Calculated properties

At the r2SCAN meta-GGA level, ordered LaGa2.5Al1.5 in Ibam shows an electrons per atom (filled shells, Ga 4p) of 2.1, a band centre from the Fermi level (filled shells, Ga 4p) of -3.60 eV, an electrons per atom (filled shells, Al 3p) of 2.0 and a band centre from the Fermi level (filled shells, Al 3p) of -3.93 eV.
At the r2SCAN+rVV10 level, Cd3AsBrCl2 in Pm shows a calculated band gap of 1.2 eV.
At the r2SCAN meta-GGA level, Sc8C3N in R-3m shows a bulk modulus of 94 GPa.
At the r2SCAN meta-GGA level, TlSrInF6 in Imma shows a mean Bader charge (Tl) of 0.91 e, a mean Bader charge (Sr) of 1.73 e, a mean Bader charge (In) of 2.17 e and a mean Bader charge (F) of -0.80 e.
According to r2SCAN+rVV10, C10H22I2N10NiS2 in P-1 has an energy above hull of 206 meV/atom, a cohesive energy of 4.16 eV/atom, a density of 2.12 g/cm³ and a formation energy with spin-orbit coupling of -0.104 eV/atom.
According to r2SCAN meta-GGA, LaCuZn11 in C2/m has an electrons per atom (filled shells, La 5d) of 3.5, a band centre from the Fermi level (filled shells, La 5d) of -2.10 eV, an electrons per atom (filled shells, La 4f) of 0.2, a band centre from the Fermi level (filled shells, La 4f) of -1.90 eV, an electrons per atom (filled shells, Cu 3d) of 9.8 and a band centre from the Fermi level (filled shells, Cu 3d) of -3.37 eV.
At the r2SCAN meta-GGA level, Sc2ZrIr in Pnma shows a volume of 22 Å³/atom.
At the r2SCAN meta-GGA level, Y2Ni in C2/m shows a calculated band gap of 0.0 eV.